DFT results

Calculations on an O atom (bonded to 2 Ga and 1 Zn; 2.90 Å from the defect) at an O vacancy (charge 0; the missing O was bonded to 1 In, 2 Ga and 1 Zn; nearest metals Ga at 1.6 Å, In at 2.1 Å, Ga at 2.2 Å, Zn at 2.5 Å and Ga at 2.9 Å) in InGaZnO4 in a low-density amorphous state at 4.75 g/cm³ with LAK on r2SCAN geometries (remark: such values missed their lab check; a learned potential made the glass) yield a quadrupole coupling C_Q of ¹⁷O of 5.25 MHz.

With LAK on r2SCAN geometries, we obtain for an O atom (bonded to 4 Zn; 2.07 Å from the defect) at an O vacancy holding two H (charge +2; as one H on metal and a hydroxyl; the missing O was bonded to 4 Zn; nearest metals Zn at 2.1 Å, Zn at 2.2 Å, Zn at 2.3 Å, Zn at 2.8 Å and Zn at 3.7 Å) in amorphous Ga-Zn-O with Ga:Zn = 1:5 (remark: such values missed their lab check; a learned potential made the glass) a quadrupole coupling C_Q of ¹⁷O of -3.39 MHz.

Calculations on an O atom (bonded to 3 Ga; 2.40 Å from the defect) at an O vacancy holding two H (charge 0; as two H on metals; the missing O was bonded to 3 Ga; nearest metals Ga at 1.6 Å, Ga at 2.0 Å, Ga at 2.1 Å, Ga at 3.5 Å and Ga at 3.5 Å) in amorphous Ga-Zn oxide (Ga:Zn = 5:1) with HSE06 on r2SCAN geometries (remark: such values missed their lab check; a learned potential made the glass) yield a quadrupole coupling C_Q of ¹⁷O of 3.80 MHz.

Calculations on an O atom (bonded to 1 In, 2 Ga and 1 Zn; 2.80 Å from the defect) at an O vacancy holding two H (charge +2; as one H on metal and a hydroxyl; the missing O was bonded to 1 Ga and 3 Zn; nearest metals Ga at 1.7 Å, Zn at 2.1 Å, Zn at 2.2 Å, Zn at 2.7 Å and Ga at 3.0 Å) in amorphous In-Ga-Zn-O (In:Ga:Zn = 1:3:2) with LAK on r2SCAN geometries (remark: such values missed their lab check; a learned potential made the glass; includes a lasting rearrangement of the glass) yield a quadrupole coupling C_Q of ¹⁷O of 2.36 MHz.

With LAK on r2SCAN geometries, we obtain for an O atom (bonded to 2 In and 2 Ga; to 2 In and 1 Ga without the defect; 3.57 Å from the defect) at interstitial H (charge -1; as H on metal; nearest metals Ga at 1.7 Å, In at 1.8 Å, Zn at 2.7 Å, In at 3.2 Å and In at 3.3 Å) in amorphous In-Ga-Zn-O (In:Ga:Zn = 3:1:1) (remark: such values missed their lab check; a learned potential made the glass; usually not the lowest form at this charge) a quadrupole coupling C_Q of ¹⁷O of 2.39 MHz.

With r²SCAN, we obtain for an O atom (bonded to 1 In, 2 Ga and 1 Zn; 2.67 Å from the defect) at an O vacancy holding two H (charge 0; as two H on metals; the missing O was bonded to 2 In and 1 Ga; nearest metals In at 1.8 Å, Ga at 2.1 Å, In at 2.4 Å, Ga at 3.1 Å and Zn at 3.4 Å) in amorphous In-Ga-Zn-O (In:Ga:Zn = 3:1:2) (remark: such values missed their lab check; a learned potential made the glass; includes a lasting rearrangement of the glass; the sign means little, as η is near 1) a quadrupole coupling C_Q of ¹⁷O of -2.39 MHz and a field-gradient asymmetry η of 0.93.

With HSE06 on r2SCAN geometries, we obtain for an O atom (bonded to 1 Ga and 3 Zn; 2.57 Å from the defect) at interstitial H (charge -1; as H on metal; nearest metals Zn at 1.7 Å, Ga at 1.7 Å, Zn at 2.3 Å, Zn at 2.7 Å and Ga at 3.1 Å) in amorphous In-Ga-Zn-O (In:Ga:Zn = 4:1:1) (remark: such values missed their lab check; a learned potential made the glass; usually not the lowest form at this charge) a quadrupole coupling C_Q of ¹⁷O of -1.66 MHz.

With r²SCAN, we obtain for an O atom (bonded to 3 In and 1 Ga at 1.89 to 2.36 Å) in amorphous In-Ga-Zn-O (In:Ga:Zn = 4:2:3) (non-defective cell, melt-quench realization 1) (remark: such values missed their lab check; a learned potential made the glass) a quadrupole coupling C_Q of ¹⁷O of 1.56 MHz and a field-gradient asymmetry η of 0.00.

Calculations on an O atom (bonded to 2 In and 1 Ga; 3.65 Å from the defect) at an O vacancy holding one H (charge +1; as H on metal; the missing O was bonded to 3 In and 1 Ga; nearest metals Ga at 1.7 Å, In at 2.2 Å, In at 2.5 Å, Ga at 3.3 Å and In at 3.4 Å) in amorphous In-Ga-O with In:Ga = 3:1 with HSE06 on r2SCAN geometries (remark: such values missed their lab check; a learned potential made the glass) yield a quadrupole coupling C_Q of ¹⁷O of 4.79 MHz.

Calculations on an O atom (bonded to 3 Ga; 2.66 Å from the defect) at an O vacancy holding one H (charge +1; as H on metal; the missing O was bonded to 3 Ga; nearest metals Ga at 1.8 Å, Ga at 2.0 Å, Ga at 2.9 Å, Ga at 3.0 Å and Ga at 3.4 Å) in amorphous form of Ga2O3 with LAK on r2SCAN geometries (remark: such values missed their lab check; a learned potential made the glass) yield a quadrupole coupling C_Q of ¹⁷O of 6.31 MHz.

With HSE06 on r2SCAN geometries, we obtain for an O atom (bonded to 3 In and 1 Zn; 3.27 Å from the defect) at an O vacancy holding two H (charge +2; as one H on metal and a hydroxyl; the missing O was bonded to 2 In, 1 Ga and 1 Zn; nearest metals In at 2.1 Å, Zn at 2.2 Å, In at 2.2 Å, Ga at 2.4 Å and Ga at 3.7 Å) in amorphous In-Ga-Zn-O (In:Ga:Zn = 10:1:1) (remark: such values missed their lab check; a learned potential made the glass) a quadrupole coupling C_Q of ¹⁷O of -1.77 MHz.

Calculations on an O atom (bonded to 4 Zn; 3.64 Å from the defect) at an O vacancy holding two H (charge +2; as one H on metal and a hydroxyl; the missing O was bonded to 1 Ga and 2 Zn; nearest metals Ga at 1.8 Å, Zn at 1.9 Å, Zn at 2.9 Å, Ga at 3.3 Å and Zn at 3.4 Å) in amorphous In-Ga-Zn-O (In:Ga:Zn = 1:1:4) with HSE06 on r2SCAN geometries (remark: such values missed their lab check; a learned potential made the glass) yield a quadrupole coupling C_Q of ¹⁷O of 2.47 MHz.